- hexagonal VYB4 in P6/mmm: r²SCAN mean interband ε2 from 800 to 2500 nm 33
- Ti3MoN4 in Pm-3m: r²SCAN absorption of a small sphere in water (400 to 700 nm) 39 μm²/μm³, absorption of a small sphere in water (700 to 1350 nm) 1.9 μm²/μm³
- trigonal TiNaRbF6 in P312: r²SCAN shifted to the HSE06 gap refractive index at long wavelengths 1.42, electronic permittivity 2.02, refractive index at 589 nm 1.43, birefringence at long wavelengths 0.004, birefringence at 589 nm 0.004, Abbe number 56
- Y3Ir2Zn in P4/mmm: r²SCAN reflectance (450 nm) 36 %, reflectance (550 nm) 46 %, reflectance (633 nm) 57 %, reflectance (650 nm) 60 %